Computed values

Within r²SCAN+rVV10, Al(OH)2At·2H2O [No. 15] is found to have an Al-projected ⟨ω_ph⟩ of 427 1/cm, an O-projected ⟨ω_ph⟩ of 463 1/cm, a H-projected ⟨ω_ph⟩ of 1605 1/cm and an At-projected ⟨ω_ph⟩ of 45 1/cm.
LaZnAl11O19 [No. 186] was studied in r²SCAN, where its La-projected ⟨ω_ph⟩ equals 116 1/cm, its Zn-projected ⟨ω_ph⟩ equals 216 1/cm, its Al-projected ⟨ω_ph⟩ equals 443 1/cm and its O-projected ⟨ω_ph⟩ equals 524 1/cm.